Calculated properties

r2SCAN predicts that trigonal In-Pb compound In7Pb2 (space group P-31m, No. 162) has a density of 8.168 g/cm³, a mean distance to the nearest neighbour of 3.311 Å, a lattice constant a of 5.943 Å, a lattice constant c of 8.097 Å and a mean distance from Pb to its 12 nearest neighbours of 3.407 Å.
r2SCAN+D3(BJ) gives triclinic HfTaSeTe3 (space group P1, No. 1) a density of 8.261 g/cm³, a mean distance to the nearest neighbour of 2.716 Å and a mean distance from Ta to its 6 nearest neighbours of 2.746 Å.
HSE06 predicts that tetragonal CsRb3Se2 (cesium rubidium selenide) (space group P-4m2, No. 115) has a density of 3.331 g/cm³, a mean distance to the nearest neighbour of 3.528 Å, a lattice constant a of 5.778 Å, a lattice constant c of 8.172 Å and a mean distance from the Se site to its 8 nearest neighbours of 3.539 Å.
r2SCAN predicts that monoclinic Ba3SrZn2S6 (barium strontium zinc sulfide) (space group Cm, No. 8) has a density of 4.229 g/cm³, a mean distance to the nearest neighbour of 2.717 Å, a lattice constant a of 21.33 Å, a lattice constant b of 4.051 Å, a lattice constant c of 7.937 Å and a β of the conventional cell of 109.6 °.
r2SCAN predicts that cubic HfZr3N4 (hafnium zirconium nitride) (space group Pm-3m, No. 221) has a density of 8.836 g/cm³, a mean distance to the nearest neighbour of 2.285 Å, a lattice constant a of 4.571 Å and a mean distance from the Zr site to its 6 nearest neighbours of 2.285 Å.
r2SCAN gives tetragonal Ta-Mo-W compound TaMo2W3 (space group P4/mmm, No. 123) a density of 15.87 g/cm³, a mean distance to the nearest neighbour of 2.746 Å, a lattice constant a of 3.181 Å, a lattice constant c of 9.558 Å and a mean distance from the Mo site to its 8 nearest neighbours of 2.741 Å.
r2SCAN predicts that orthorhombic Hf-Cu-Ag compound Hf3Cu2Ag (space group Cmm2, No. 35) has a density of 12.12 g/cm³, a mean distance to the nearest neighbour of 2.731 Å, a lattice constant a of 4.692 Å, a lattice constant b of 14.07 Å, a lattice constant c of 6.399 Å and a mean distance from Cu to its 9 nearest neighbours of 2.762 Å.
r2SCAN predicts that orthorhombic La2Co4SiGe3 (space group Amm2, No. 38) has a density of 7.527 g/cm³, a mean distance to the nearest neighbour of 2.463 Å, a lattice constant a of 5.663 Å, a lattice constant b of 5.660 Å, a lattice constant c of 10.46 Å and a mean distance from Ge to its 4 nearest neighbours of 2.340 Å.
r2SCAN+rVV10 predicts that monoclinic Co3NiF4Br4 (space group Cm, No. 8) has a density of 4.740 g/cm³, a mean distance to the nearest neighbour of 2.177 Å, a lattice constant a of 11.26 Å, a lattice constant b of 6.904 Å, a lattice constant c of 6.771 Å and a β of the conventional cell of 122.9 °.
r2SCAN gives SrMg5Sb4 (space group P-3m1) a density of 4.087 g/cm³, a mean distance to the nearest neighbour of 2.928 Å, a lattice constant a of 4.646 Å, a lattice constant c of 15.13 Å and a mean distance from the Sb site to its first shell of neighbours of 2.940 Å.
r2SCAN gives tetragonal Ti-Mo-Ru compound Ti3MoRu2 (space group P4/mmm, No. 123) a density of 8.238 g/cm³, a mean distance to the nearest neighbour of 2.672 Å, a lattice constant a of 3.078 Å, a lattice constant c of 9.396 Å and a mean distance from the Ru site to its 14 nearest neighbours of 2.847 Å.
r2SCAN predicts that monoclinic Mg3Zn3GeSe8 (space group C2/m, No. 12) has a density of 5.189 g/cm³, a mean distance to the nearest neighbour of 2.629 Å, a lattice constant a of 10.74 Å, a lattice constant b of 10.76 Å, a lattice constant c of 7.573 Å and a β of the conventional cell of 134.6 °.
r2SCAN predicts that monoclinic Cd3InGa2Sb3S3 (space group Cm, No. 8) has a density of 5.168 g/cm³, a mean distance to the nearest neighbour of 2.510 Å, a lattice constant a of 7.484 Å, a lattice constant b of 12.97 Å, a lattice constant c of 7.402 Å and a β of the conventional cell of 109.6 °.
r2SCAN predicts that monoclinic BaCa2I4Br2 (space group C2, No. 5) has a density of 3.809 g/cm³, a mean distance to the nearest neighbour of 3.041 Å, a lattice constant a of 7.787 Å, a lattice constant b of 13.47 Å, a lattice constant c of 7.362 Å and a β of the conventional cell of 91.93 °.
r2SCAN predicts that monoclinic Co-Pd-Ni compound Co3PdNi8 (space group C2/m, No. 12) has a density of 9.474 g/cm³, a mean distance to the nearest neighbour of 2.460 Å, a lattice constant a of 7.059 Å, a lattice constant b of 7.036 Å, a lattice constant c of 5.598 Å and a β of the conventional cell of 108.4 °.
In the lab, GeSe2 (amorphous) shows a density of 4.16 g/cm³ (293 K). rev-vdW-DF2 predicts that orthorhombic GeSe2 (space group C222, No. 21) has a density of 4.865 g/cm³, a mean distance to the nearest neighbour of 2.408 Å, a lattice constant a of 5.204 Å, a lattice constant b of 5.249 Å, a lattice constant c of 5.763 Å and a mean distance from the Ge site to its 4 nearest neighbours of 2.408 Å.
r2SCAN gives orthorhombic AgSi2P3 (space group Imm2, No. 44) a density of 3.669 g/cm³, a mean distance to the nearest neighbour of 2.263 Å, a lattice constant a of 3.695 Å, a lattice constant b of 11.32 Å, a lattice constant c of 5.560 Å and a mean distance from the Ag site to its 4 nearest neighbours of 2.474 Å.
PBEsol gives orthorhombic Ge2Pb5C (space group Pmm2, No. 25) a density of 9.359 g/cm³, a mean distance to the nearest neighbour of 2.553 Å, a lattice constant a of 3.293 Å, a lattice constant b of 10.54 Å, a lattice constant c of 6.102 Å and a mean distance from the Pb site to its first shell of neighbours of 3.020 Å.
r2SCAN predicts that hexagonal SrMgSi4 (strontium magnesium silicide) (space group P6/mmm, No. 191) has a density of 3.174 g/cm³, a mean distance to the nearest neighbour of 2.667 Å, a lattice constant a of 4.491 Å, a lattice constant c of 6.717 Å and a mean distance from the Si site to its 10 nearest neighbours of 2.890 Å.
HSE06 gives RbFeF6 (space group R-3m) a density of 3.252 g/cm³, a mean distance to the nearest neighbour of 1.905 Å, a lattice constant a of 7.703 Å, a lattice constant c of 7.613 Å and a mean distance from the Rb site to its 12 nearest neighbours of 3.086 Å.
r2SCAN gives trigonal Hf2CoPdGe2 (hafnium cobalt palladium germanide) (space group P3m1, No. 156) a density of 11.29 g/cm³, a mean distance to the nearest neighbour of 2.547 Å, a lattice constant a of 4.147 Å, a lattice constant c of 6.592 Å and a mean distance from the Pd site to its 7 nearest neighbours of 2.631 Å.
r2SCAN predicts that monoclinic CaLaMg4As4 (calcium lanthanum magnesium arsenide) (space group C2/m, No. 12) has a density of 4.033 g/cm³, a mean distance to the nearest neighbour of 2.732 Å, a lattice constant a of 16.22 Å, a lattice constant b of 4.365 Å, a lattice constant c of 7.561 Å and a β of the conventional cell of 117.6 °.
HSE06 predicts that HgCN2 (space group R-3m) has a density of 7.031 g/cm³, a mean distance to the nearest neighbour of 1.530 Å, a lattice constant a of 3.684 Å, a lattice constant c of 14.51 Å and a mean distance from the Hg site to its 6 nearest neighbours of 2.437 Å.
r2SCAN predicts that hexagonal V4InSnC2 (vanadium indium tin carbide) (space group P-6m2, No. 187) has a density of 7.205 g/cm³, a mean distance to the nearest neighbour of 2.247 Å, a lattice constant a of 3.048 Å, a lattice constant c of 13.21 Å and a mean distance from the In site to its 12 nearest neighbours of 2.979 Å.